First-principles data

| Formula | System | Theory | Remark | Intensity-weighted centroid of the harmonic frequencies [cm⁻¹] |
|---|---|---|---|---|
| Si(111) slab with H atoms on the remaining surface sites | band of the bend of SiH bonded to three Si (2 modes per cell) at the reacting site after the step GeH4(g) → GeH3* + H* (at two neighbouring top atoms (bare Si and bare Si)), cell area 1.2 nm² | DFT (PBEsol) | the product may have lower forms | 591 |